Calculated properties

When Pt2Se3Te [#12] is calculated with r2SCAN+D3(BJ), the volume is 22 Å³ per atom. We ran r²SCAN on neutral antisite Zr on the Y sublattice (Zr_{Y}) in YZrN2 [#123] (vs. pure elements, 32 atoms/cell) and found that its defect formation energy is -0.1 eV. When GdCo2B2C (1 0 0) [#139] (film 3.5 angstroms in thickness) is calculated with GGA-PBEsol, the work function is 4.1 eV. When V2S3 (10-11) [#167] (film 9.3 angstroms in thickness) is calculated with HSE06 (remark: doubtful: it includes the strain energy of another functional's geometry), the surface energy is 0.6 J/m². We ran GGA-PBEsol on YZn4Ga [#65] and found that its volume is 17 Å³ per atom. When Hf2Ti2MoIr3 [F222] is calculated with GGA-PBEsol, the volume is 16 Å³ per atom. When MnAl (1 0 1) [#123] (film 6.4 angstroms in thickness) is calculated with r²SCAN, the calculated band gap is 0.0 eV. We ran HSE06 on a neutral Y-site vacancy (V_{Y}) in YInSe2 [#166] (28-atom simulation cell) and found that its calculated widest gap near the Fermi level is 1.242 eV and its calculated gap between filled and empty levels is 0.000 eV. When a Ru dopant on an Al site (Ru_{Al}) in MgAl2O4 [#63] (substituted fraction x = 1/12) is calculated with HSE06, the lattice constant a is 2.793 Å, the lattice constant b is 9.206 Å, the lattice constant c is 9.400 Å, the mean distance from the doped site to its 6 nearest neighbours is 2.027 Å and the change in volume per atom is 1.706 %. When a Ti dopant on an In site (Ti_{In}) in HgInAsSe [#160] (substituted fraction x = 1/7) is calculated with PBEsol+SOC, the net spin moment of the cell is 0.918 μB, the largest spin moment on one atom is 0.663 μB and the largest orbital moment on one atom, in size is 0.018 μB. When Ca4Sb2N (1 0 0) [#139] (film 4.7 angstroms in thickness) is calculated with r2SCAN+SOC, the calculated band gap is 0.0 eV. When a Hf dopant on a Ta site (Hf_{Ta}) in TaNbW6 [#123] (substituted fraction x = 1/4) is calculated with r2SCAN-L (remark: doubtful: it includes the strain energy of another functional's geometry), the substitution energy is 0.4 eV. When Cd2Ge2PAs3 [#5] is calculated with HSE06, the calculated band gap is 0.8 eV. We ran optB86b-vdW on neutral antisite Cu on the Sn sublattice (Cu_{Sn}) (next to 3 Au and 3 In) in AuCuIn2Sn4 [#156] (32-atom simulation cell) and found that its density of states within about 0.4 eV of the Fermi level is 0.468 states/eV per atom. When a sheet of AuNbS3 [P21/m] (2 layers) is calculated with r2SCAN+D3(BJ), the mean distance to the nearest neighbour is 2.363 Å, the height between the outermost atoms is 14.62 Å and the mean spacing of the layers is 8.663 Å. We ran r2SCAN+SOC on the (110) surface of Ba2ZnIn [Fm-3m] (11.6 Å film) and found that its density of states within about 0.2 eV of the Fermi level is 0.819 states/eV per atom.